According to AM05, NaCl-type SrS has an electron band mass of 0.41 m_e. At the rev-vdW-DF2 level, Sc2S2Se (R-3m, No. 166) (remark: without LO-TO splitting) shows a maximum zone-center phonon frequency (no LO-TO splitting) of 345 1/cm. According to DFT (PBEsol), AgNi2AlTe4 (I-42m, No. 121) has an average volume per atom of 26 Å^3/atom. According to MACE-MPA-0 (machine-learned potential), Pt3Ni3Ge4 (Cm) has a Voigt–Reuss–Hill shear modulus of 49.00 GPa, an isotropic Young's modulus in the Voigt–Reuss–Hill (VRH) scheme of 132.4 GPa, an isotropic Poisson ratio (VRH) of 0.351, a vL (polycrystal) of 4.274 km/s, an isotropic aggregate VS of 2.046 km/s and a Debye temperature from elastic wave velocities of 278.2 K. According to PET-OMat-S (machine-learned potential), AlRuNi2C (P4/mmm) has a C44 of 76.86 GPa, an isotropic Poisson ratio (VRH) of 0.312, a vL (polycrystal) of 6.728 km/s, an isotropic aggregate VS of 3.518 km/s and a Debye temperature from elastic wave velocities of 520.2 K. According to HSE06+D3, C4H12Ag2N4O8Pt (P21/c, No. 14) has a min. H–1NN distance of 1.012 Å and a longest H bond length in the first coordination shell of 1.020 Å. According to rVV10, C2H6Zn (P21/c, No. 14) (at 4 GPa) (remark: without LO-TO splitting) has a maximum zone-center phonon frequency (no LO-TO splitting) of 3077 1/cm. At the r²SCAN+D3(BJ) level, V2Sn3S3Se7 (P3m1) shows a formation energy of -0.6 eV/atom.